Calculated properties

formula	symmetry	theory	result
SrHf3N4	P63/mmc	DFT-r2SCAN	N(EF) with SOC 0.20 per eV per atom
BiNTi₆	#166	DFT-r2SCAN	N(EF) with SOC 0.69 per eV per atom
Au₆NiZn₃	#11	DFT-r2SCAN	N(EF) with SOC 0.36 per eV per atom
ErIn₃Te₆Y₂	#12	r2SCAN+rVV10	N(EF) with SOC 0.014 per eV per atom
NbNi5Pt2	Pbam	DFT-r2SCAN	N(EF) with SOC 0.94 per eV per atom; cohesion energy calculated with SO coupling 5.19 eV atom⁻¹
Ba₂In₆Ir	#164	DFT-r2SCAN	N(EF) with SOC 0.51 per eV per atom
Tb₅Tl₃	#140	DFT-r2SCAN	N(EF) with SOC 0.62 per eV per atom
UIrB3	P63/mmc	DFT-r2SCAN	N(EF) with SOC 0.69 per eV per atom
La₂N₃W	#71	DFT-r2SCAN	N(EF) with SOC 0.39 per eV per atom; cohesion energy calculated with SO coupling 6.24 eV atom⁻¹
Cu₆HfZn₆	#71	DFT-r2SCAN	N(EF) with SOC 0.43 per eV per atom; cohesion energy calculated with SO coupling 3.07 eV atom⁻¹
Bi₂CuPt₇Sb₂	#139	DFT-r2SCAN	N(EF) with SOC 0.60 per eV per atom
In₄IrMg	#140	DFT-r2SCAN	N(EF) with SOC 0.40 per eV per atom
Y12Ru6Bi	Im-3	DFT-r2SCAN	N(EF) with SOC 0.78 per eV per atom
AlIrZn₂	#139	DFT-r2SCAN	N(EF) with SOC 0.23 per eV per atom; cohesion energy calculated with SO coupling 3.67 eV atom⁻¹
Pd4Ag3Sb	I4/mmm	DFT-r2SCAN	N(EF) with SOC 0.31 per eV per atom
IrRhTi₂	#225	DFT-r2SCAN	N(EF) with SOC 0.87 per eV per atom; cohesion energy calculated with SO coupling 6.08 eV atom⁻¹